Calculated properties

Crystal & Space group & Case & Functional & Remark & Result \\
\hline
amorphous Ga-Zn mixed oxide with a molar Ga-to-Zn ratio of 1:2 & - & O atom (bonded to 1 Ga and 3 Zn; 3.20 Å from the defect) at an O vacancy (charge 0; the missing O was bonded to 1 Ga and 3 Zn; nearest metals Ga at 1.4 Å, Zn at 1.6 Å, Zn at 2.2 Å, Zn at 2.3 Å and Zn at 3.2 Å) & HSE06 on r2SCAN geometries & such values missed their lab check; a learned potential made the glass; the sign means little, as η is near 1 & ¹⁷O QCC (C_Q) -2.41 MHz \\
tin atom replacing rhodium at the Σ3 [1$\bar{1}$0](112) symmetric tilt grain boundary in RhAl of CsCl type & - & area per solute atom of 0.87 nm² & PBEsol & not checked against measurements & Rice-Wang strengthening energy per solute atom (positive = strengthening, negative = embrittling), solute in its most stable site on either fracture surface -3.51 eV \\
InP & - & Si$_{\mathrm{In}}$-Vac$_{\mathrm{P}}$, most stable configuration of each charge state & HSE06 & - & defect level E(+1/0) − E$_{v}$, hydrostatic strain with ΔV/V₀ = -1.5% 0.723 eV; defect level E(+1/0) − E$_{v}$ in the most stable orientation, uniaxially stressed along [110] to -1% strain 0.675 eV; defect level E(+1/0) − E$_{v}$ in the most stable orientation, uniaxially stressed along [110] to +1% strain 0.722 eV \\
B diffusion along the coincidence interface of W(001) with TiN(001) & - & matched at 8:9 surface cells, rotated by 45°, TiN strained by -0.2% and -0.2% & RPBE & the same calculation in r2SCAN missed its lab check; an idealized interface & ΔE$_{seg}$ (reference: most stable solute site in bulk W, negative = segregation favored) -3.80 eV \\
Ga dangling bond back-bonded to three N atoms near the interface of SiO$_{2}$ on the polar faces of GaN & - & 0.7 Å into the GaN from interface 1, the Ga face, (0001), of GaN against SiO2, total charge 0, reaction: Ga• + HCl → Ga-Cl + H & r2SCAN & one path at one site in one model; an end point may not be fully relaxed; not checked against measurements & reaction energy for infinitely separated reactants and products 0.80 eV \\
reaction SiH$_{2}$I$_{2}$* → SiH$_{2}$I* + I* on Ru/Si-terminated CsCl-type RuSi(110) precovered with 14.4 Si per nm² & - & in-plane cell area 0.97 nm² & RPBE//rev-vdW-DF2 & the surface itself rearranges & E$_{a}$ of the reverse step, with the products adsorbed apart as the reference 1.56 eV \\
bare Ag(111) & - & reaction AlMe3 → AlMe2* + Me* (dissociative adsorption), 1.15 nm² cell & transition-state theory on r2SCAN+rVV10 & this method missed its lab check on barriers & base-10 logarithm of the rate constant (s⁻¹) at 300 °C, with the adsorbed state as the initial state 5.9; base-10 logarithm of the rate constant (s⁻¹) at 400 °C, with the adsorbed state as the initial state 7.0 \\
Al$_{3}$Os$_{2}$ & I4/mmm & unsupported nanowire of diameter 0.63 nm with its axis along [100], made, 7 atoms per unit cell, composition Al$_{4}$Os$_{3}$ & r2SCAN & not checked against measurements; magnetic here, unlike the bulk, perhaps spuriously & per-atom excess energy E$_{exc}$ vs. bulk (0 K, extra atoms vs. Os metal) 1.620 eV/atom; nominal-area surface energy γ (0 K, excess atoms at the chemical potential of bulk Os metal) 2.97 J/m2 \\
amorphous mixed oxide of indium, gallium and zinc in the atomic proportions 1:3:2 & - & Ga atom (bonded to 4 O at 1.86 to 1.94 Å), pristine structure from quench run 6 & r2SCAN with semicore states & such values missed their lab check; a learned potential made the glass & C_Q(⁷¹Ga) 27.8 MHz \\
amorphous In-Zn oxide (In:Zn = 2:1) & - & O atom (bonded to 2 In and 2 Zn; 3.53 Å from the defect) at interstitial H (charge -1; as a hydroxyl; nearest metals In at 2.2 Å, In at 2.5 Å, Zn at 2.5 Å, In at 2.9 Å and Zn at 3.2 Å) & HSE06 on r2SCAN geometries & such values missed their lab check; a learned potential made the glass; it may ionize in a larger cell; metals trap two of the electrons, and in HSE06 such forms are almost never as stable as charge +1 & ¹⁷O QCC (C_Q) 3.76 MHz \\
amorphous SiO$_{2}$ bearing 4.1 silicon-bound CH$_{3}$ groups per square nanometer & - & C atom (in C12H28HfO4; bonded to H, O and 2 C; one of 4 alike) of reacted Hf(OiPr)4 (split into C9H21HfO3 (on O) and C3H7O (on Si)), coverage 0.34 × 10¹⁴ cm⁻² & r2SCAN ΔSCF on r2SCAN+rVV10 geometries & its lab check passed, but had no case like this; one small patch, and a learned potential made the glass; other products may be lower & C 1s core-level binding energy (CLBE, from the surface's pre-adsorption vacuum level, aligned to one measured peak) 291.38 eV \\
otherwise clean Si0.25Ge0.75(001)-2×1 & - & band of the Si-H stretch of SiH bonded to two Ge and Si (one mode per cell) at the reacting site before the step Cl* + H* → HCl(g) (at neighbouring atoms of two dimers in one row (Si-Cl and Si-H)), 2.5 nm² cell & PBEsol & - & harmonic vibrational wavenumber ν̃ 2103 cm^-1 \\
α-As$_{2}$Se$_{3}$ & - & Au$_{\mathrm{As}}$, Wyckoff position 4e, coordinated by 3 Se at 2.43 Å on average & r2SCAN+rVV10 with HSE06 band edges & spin-orbit coupling matters here, and is left out; less sure for a partly filled d or f shell; a charge may not be stable; a lower state may be missing & (2+/1+) level relative to the valence band maximum 0.24 eV; (2+/1+) level's depth below the conduction band minimum 1.75 eV \\
single Ti adatom on clean NiAl(110) & - & - & rev-vdW-DF2 & the same calculation in r2SCAN+rVV10 missed its lab check on metal adatoms & adsorption energy relative to the free atom (negative = bound) -4.127 eV \\
otherwise hydrogen-terminated 4H-SiC(0001) surface with steps one bilayer high & - & reaction AlCl3(g) → AlCl2* + Cl* (dissociative adsorption) at two neighbouring atoms of a step's edge (bare C and bare C), A = 2.62 nm² per surface cell & HSE06-D3(BJ)//r2SCAN+rVV10 & r2SCAN+rVV10 missed its lab check on barriers; a higher saddle may lie on the way; a spin crossing wasn't calculated; the saddle covers only a later part of the step; the saddle covers only part of the step & reverse barrier 0.11 eV \\
oxidation of the Si–H bond in the silicon cluster model Si(SiH$_{3}$)$_{3}$–H by aqueous H$_{2}$O$_{2}$ & - & +3 explicit H2O, 1 M etchant, 1-step oxidation & B3LYP-D4/C-PCM & this method missed its lab check & Gibbs free energy increase at 25 °C between the two points that define the ωB97M-V barrier 141.1 kJ mol⁻¹ \\